| formula | case | method | remark | C_Q (e²qQ/h) of ¹⁷O [MHz] | ηQ |
|---|---|---|---|---|---|
| low-density amorphous InGaZnO4 (5.53 g/cm³) | O atom (bonded to 2 In and 1 Zn; 3.09 Å from the defect) at an O vacancy holding one H (charge +1; as H on metal; the missing O was bonded to 4 In; nearest metals In at 2.2 Å, In at 2.3 Å, In at 2.5 Å, In at 2.5 Å and Ga at 3.5 Å) | DFT-r2SCAN | such values missed their lab check; a learned potential made the glass | 5.28 | 0.39 |